Calculated properties

compound & symmetry & method & result \\
\hline
Sr3Fe2O5 & Immm & r²SCAN+U & bulk modulus 108 GPa \\
W3O8 & Cmmm & r²SCAN & bulk modulus 293 GPa \\
NaLi2AsO4 & Pmn21 & r²SCAN & shear modulus G 33 GPa; Young modulus 84 GPa \\
MnFeGa & Pnma, No. 62 & r²SCAN & density 7.57 g/cm³; decomposition energy (negative if stable) 12 meV/atom; cohesive energy of the solid 3.73 eV atom⁻¹; density of states at the Fermi energy 0.40 per eV per atom \\
HfSe2S & P2_1/m, No. 11 & the RPA on the volume (on r²SCAN's orbitals) & volume in the random-phase approximation 22.21 Å³ per atom \\
K2B12H12 & Fm-3, No. 202 & HSE06 & calculated band-gap energy 6.8 eV \\
CaTi2SnO6 & Amm2, No. 38 & HSE06 & mean atomic volume 13 Å³ per atom \\
Sr2CuNiN2 & Pmmm, No. 47 & PBEsol+DMFT at 600 K, paramagnetic & correlation-induced mass enhancement calculated with DMFT 1.27; γ_DMFT per f.u. 9.1 mJ/(mol K²); DMFT instantaneous local magnetic moment 0.973 Bohr magnetons; DMFT persistent local moment 0.18 Bohr magnetons; gap in the paramagnetic DMFT spectral function 0.0 eV \\